Within r²SCAN+rVV10, a free-standing (100) film of 6 cation layers cut from antipolar orthorhombic (Pbca) Hf0.5Zr0.5O2 (indexed on a 10.0 × 5.2 × 5.1 Å cell, Hf and Zr in alternate planes, with 2 NH3 taken up on each face per 27 Å² cell) (remark: not checked against measurements) is found to have a mean effective coordination number CN_eff for cation plane 1 from the top surface and its counterpart from the bottom surface of 6.6, a mean effective coordination number CN_eff for cation plane 2 from the top surface and its counterpart from the bottom surface of 6.8 and a mean effective coordination number CN_eff for cation plane 3 from the top surface and its counterpart from the bottom surface of 6.9. an unsupported (001) nanosheet of 6 cation layers taken from the Pbcn polymorph of GeO$_{2}$ (isostructural with α-PbO$_{2}$) (clean slab, indexed to a 4.3 × 5.3 × 4.8 Å bulk cell) was studied in r²SCAN+rVV10 (remark: not checked against measurements), where its mean effective coordination number CN_eff for cation plane 1 from the top surface and its counterpart from the bottom surface equals 4.8. Within r²SCAN+rVV10, a substrate-free cubic CeO$_{2}$ film (Fm-3m fluorite phase, (111) orientation, 5 cation layers) (1 × (O → 2 Cl) per face per cell, cell area 51 Å²) (remark: not checked against measurements) is found to have a mean effective coordination number CN_eff for cation plane 1 from the top surface and its counterpart from the bottom surface of 6.9, a mean effective coordination number CN_eff for cation plane 2 from the top surface and its counterpart from the bottom surface of 8.0 and a mean effective coordination number CN_eff for cation plane 3 from the top surface and its counterpart from the bottom surface of 8.0. the 6-cation-layer unsupported (010) slab of polar Pmn2_1 HfO$_{2}$ (indices for (a, b, c) = (3.4, 5.1, 3.8) Å, 2 H$_{2}$O(ads) per 26 Å² on each side) was studied in r²SCAN+rVV10 (remark: not checked against measurements), where its mean effective coordination number CN_eff for cation plane 1 from the top surface and its counterpart from the bottom surface equals 6.7, its mean effective coordination number CN_eff for cation plane 2 from the top surface and its counterpart from the bottom surface equals 6.6 and its mean effective coordination number CN_eff for cation plane 3 from the top surface and its counterpart from the bottom surface equals 6.7. a free-standing (0001) film of 4 cation layers cut from hexagonal (P-3m1) La2O3 (indexed on a 3.9 × 3.9 × 6.1 Å cell, 2×2 cell, with 5 HF taken up on each face per 53 Å² cell) was studied in r²SCAN+rVV10 (remark: not checked against measurements; the film left that phase as it relaxed, and what it became depends on the search; the phase may yet survive in DFT), where its mean effective coordination number CN_eff for cation plane 1 from the top surface and its counterpart from the bottom surface equals 7.4 and its mean effective coordination number CN_eff for cation plane 2 from the top surface and its counterpart from the bottom surface equals 6.2. Within r²SCAN+rVV10, a freestanding (100)-oriented antipolar Pbca ZrO$_{2}$ thin film with a thickness of 6 cation layers (hkl for a 10.1 × 5.3 × 5.1 Å cell, ε$_{biax}$ = -3%, bare) (remark: not checked against measurements; it may have no barrier to the lower form; only metastable) is found to have an effective coordination number in cation layer 1, counted from the surface with the higher vacuum level of 4.8, an effective coordination number in cation layer 2, counted from the surface with the higher vacuum level of 5.6, an effective coordination number in cation layer 3, counted from the surface with the higher vacuum level of 6.9, an effective coordination number in cation layer 4, counted from the surface with the higher vacuum level of 6.9, an effective coordination number in cation layer 5, counted from the surface with the higher vacuum level of 5.9 and an effective coordination number in cation layer 6, counted from the surface with the higher vacuum level of 5.0.